We ran HSE12s on Ni4EuSb2 in I4/mcm and found that its net magnetization is 1.12 μB per atom.
Measurements on unstrained HgI2 (phase not stated) find a band gap of 2.13 eV (single crystal, red crystal). We ran LDA (VWN) on HgI2 in C2/m (on the lattice of CdI2) and found that its calculated VBM–CBM gap is 0.93 eV.
We ran r2SCAN on TaCu2Al5 in I4/mmm and found that its E_form is -0.21 eV atom⁻¹.
We ran PBEsol on AuCeBaTe3 in Cmcm and found that its atomic volume is 31.7 Å³/atom.